## O1 Tl2, two-dimensional (2D) nanosheet
MACE-MPA-0 (machine-learned potential) results
average in-plane Young's modulus Y2D: 27.25 N/m

## SbOBr, sheet
DFT (LDA) results
average in-plane Young's modulus Y2D: 99.52 N/m

## InSe, sheet
DFT (LDA) results
average in-plane Young's modulus Y2D: 52.67 N/m

## Ca1 H2 O2, two-dimensional (2D) nanosheet
DFT (PBE) results
average in-plane Young's modulus Y2D: 42.26 N/m

## MoTe2, sheet
DFT (PBEsol) results
average in-plane Young's modulus Y2D: 87.76 N/m

## NbMoS4, sheet
PET-OMat-S (machine-learned potential) results
average in-plane Young's modulus Y2D: 83.06 N/m

## ordered GaSe0.5S0.5, two-dimensional (2D) nanosheet
DFT (PBEsol) results
average in-plane Young's modulus Y2D: 77.15 N/m

## Ga1 S1, two-dimensional (2D) nanosheet
DFT (r2SCAN) results
average in-plane Young's modulus Y2D: 88.51 N/m

## Bi2 Se1 Te2, two-dimensional (2D) nanosheet
SevenNet-l3i5 (machine-learned potential) results
average in-plane Young's modulus Y2D: 35.51 N/m

## Cd1 F2, two-dimensional (2D) nanosheet
PET-MAD-S 1.6 (machine-learned potential) results
average in-plane Young's modulus Y2D: 38.13 N/m

## Se1 Te1 W1, two-dimensional (2D) nanosheet
SevenNet-l3i5 (machine-learned potential) results
average in-plane Young's modulus Y2D: 58.48 N/m

## Hf1 Se2, two-dimensional (2D) nanosheet
PET-MAD-S 1.6 (machine-learned potential) results
average in-plane Young's modulus Y2D: 62.80 N/m

## Ga2 S4 Zn1, two-dimensional (2D) nanosheet
DFT (PBE) results
average in-plane Young's modulus Y2D: 110.4 N/m

## As1 S1 Sb1 Te2, two-dimensional (2D) nanosheet
DFT (PBEsol) results
average in-plane Young's modulus Y2D: 66.98 N/m

## Ga1 Se1, two-dimensional (2D) nanosheet
PET-OMAD-S (machine-learned potential) results
average in-plane Young's modulus Y2D: 65.39 N/m

## S1 Tl2, two-dimensional (2D) nanosheet
DFT (PBEsol) results
average in-plane Young's modulus Y2D: 13.53 N/m

## Pt1 Te2, two-dimensional (2D) nanosheet
DFT (PBEsol) results
average in-plane Young's modulus Y2D: 60.83 N/m

## Se2 Zr1, two-dimensional (2D) nanosheet
PET-MAD-S 1.6 (machine-learned potential) results
average in-plane Young's modulus Y2D: 66.31 N/m

## Nb1 O2, two-dimensional (2D) nanosheet
SevenNet-l3i5 (machine-learned potential) results
average in-plane Young's modulus Y2D: 99.12 N/m

## Sb2 Sn1 Te4, two-dimensional (2D) nanosheet
PET-OMat-S (machine-learned potential) results
average in-plane Young's modulus Y2D: 56.94 N/m

## S4 Sn1 Zr1, two-dimensional (2D) nanosheet
MACE-MPA-0 (machine-learned potential) results
average in-plane Young's modulus Y2D: 64.78 N/m

## GeSnS4, sheet
DFT (PBEsol) results
average in-plane Young's modulus Y2D: 78.88 N/m

## Bi2 Se3, two-dimensional (2D) nanosheet
DFT (LDA) results
average in-plane Young's modulus Y2D: 63.98 N/m

## ordered W0.5Mo0.5S2, two-dimensional (2D) nanosheet
DFT (PBEsol) results
average in-plane Young's modulus Y2D: 141.0 N/m

## Mo1 O2, two-dimensional (2D) nanosheet
DFT (PBEsol) results
average in-plane Young's modulus Y2D: 217.9 N/m

## Ga1 Te1, two-dimensional (2D) nanosheet
PET-OMat-S (machine-learned potential) results
average in-plane Young's modulus Y2D: 53.27 N/m

## ordered In0.5Ga0.5Te, two-dimensional (2D) nanosheet
PET-OMat-S (machine-learned potential) results
average in-plane Young's modulus Y2D: 43.70 N/m

## ordered In0.5Ga0.5S, two-dimensional (2D) nanosheet
DFT (PBE) results
average in-plane Young's modulus Y2D: 62.13 N/m

## Hf1 S1 Se1, two-dimensional (2D) nanosheet
DFT (PBE) results
average in-plane Young's modulus Y2D: 77.47 N/m

## Cl2 Sn1, two-dimensional (2D) nanosheet
MACE-MPA-0 (machine-learned potential) results
average in-plane Young's modulus Y2D: 14.00 N/m

## Ge1 Sb2 Se1 Te3, two-dimensional (2D) nanosheet
MACE-MPA-0 (machine-learned potential) results
average in-plane Young's modulus Y2D: 58.12 N/m

## O2 Sn1, two-dimensional (2D) nanosheet
DFT (PBE) results
average in-plane Young's modulus Y2D: 116.5 N/m